BEEF-vdW run on PtTe, slab cut parallel to the (101) plane, thickness ~14 Å, Se replacing the outermost Te atoms finished: E_vac − E_CBM = 5.27 eV
DFT-HSE06 run on ZrCu₃(0001) surface [#194], thickness t = 4.2 Å (remark: doubtful) finished: density of states within about 0.2 eV of the Fermi energy = 0.667 states/eV per atom
DFT-r2SCAN run on Sc2VRh5B2 [P4/mbm], Zr substituting for V, 1 in 4 finished: density of states within about 0.4 eV of the Fermi energy = 0.375 states/eV per atom, near-EF spin polarization = 31.68 %, largest single-site spin moment (m_max) = 1.579 μ_B
DFT-r2SCAN run on CaLaAgSe₃(001) surface [#11], thickness t = 17.9 Å finished: E_surf = 0.37 J/m2
DFT (LDA) run on V4AuCuC2 [P-6m2], neutral V vacancy (site 2 of 2), 32-atom cell, from the pure elements (remark: doubtful: it includes the strain energy of another functional's geometry) finished: defect formation enthalpy ΔHf = 4.15 eV
DFT-PBEsol run on MoSi2-type Ti₂Pd [#139], Zr(Ti) defect, 1 in every 18 substituted finished: density of states within about 0.4 eV of the Fermi energy = 0.770 states/eV per atom
DFT-r2SCAN run on Sc₄Pd₂AuIn(112̄0) surface [#166], thickness t = 11.8 Å finished: WF = 3.71 eV
DFT-HSE06 run on Ti₅ZnGa₂(100) surface [#139], thickness t = 9.9 Å finished: WF = 3.99 eV
HSE06+D3(BJ) run on Mn₂CoO₆ [#12], two-dimensional crystal, 2 ML (remark: not the ground state) finished: largest single-site spin moment (m_max) = 2.806 μ_B
DFT-HSE06 run on Au4Sn2Bi3 [C2/m], (001) surface, 8.1 Å film (remark: doubtful) finished: density of states within about 0.2 eV of the Fermi energy = 0.334 states/eV per atom
DFT (LDA) run on SrAg₂S₂(0001) surface [#164], thickness t = 13.8 Å finished: calculated bandgap = 0.61 eV
DFT-HSE06 run on AsP₃, Pb(As) defect in a sheet, 1 in every 12 substituted (remark: doubtful) finished: ΔE_sub = 1.34 eV
MACE-MPA-0 (machine-learned potential) run on Ta₂Pd₉Ga [#123], neutral V(Pd) defect (site 4 of 4), supercell size: 24 atoms, reference: pure elements finished: defect formation enthalpy ΔHf = 1.78 eV
PET-OMat-S (machine-learned potential) run on Zr₄NiGa(101) surface [#124], thickness t = 8.2 Å finished: E_surf = 1.56 J/m2
DFT-HSE06 run on Ti₂Te(101) surface [#139], thickness t = 13.0 Å finished: WF = 2.48 eV
DFT-r2SCAN run on V₃Al₂C [#213] finished: density of states within about 0.4 eV of the Fermi energy = 0.490 states/eV per atom
MS1 run on SrAg2SbAs [P4/nmm], (100) surface, 11.5 Å film finished: density of states within about 0.2 eV of the Fermi energy = 0.449 states/eV per atom
DFT-r2SCAN run on Pb₂RuBiO₆(001) surface [#14], thickness t = 8.3 Å (remark: not the ground state) finished: largest single-site spin moment (m_max) = 1.499 μ_B
DFT-PBEsol run on NbTe₂, In(Nb) defect in a sheet, 1 in every 12 substituted finished: WF = 4.98 eV
SevenNet-l3i5 (machine-learned potential) run on TaNi2Ge3 [P4/mmm] (remark: doubtful: it relaxed to a cell whose proportions differ from the given one's by over 8%) finished: volume = 14.3 Å³ per atom
MACE-MPA-0 (machine-learned potential) run on LaZn5Ga7 [C2], neutral O interstitial, 26-atom cell, from the pure elements finished: defect formation enthalpy ΔHf = -2.52 eV
DFT-PBEsol run on YGa3 [Pm-3m], (111) surface, 9.7 Å film finished: E_surf = 1.08 J/m2
DFT-r2SCAN run on Sc5SbTe4 [I4/m], (100) surface, 9.2 Å film finished: density of states within about 0.2 eV of the Fermi energy = 0.683 states/eV per atom
mBEEF run on ordered InP₀.₅As₀.₃₇₅Sb₀.₁₂₅ [#156], S(As) defect (site 3 of 3), 1 in every 9 substituted (remark: doubtful: it includes the strain energy of another functional's geometry) finished: ΔE_sub = 0.28 eV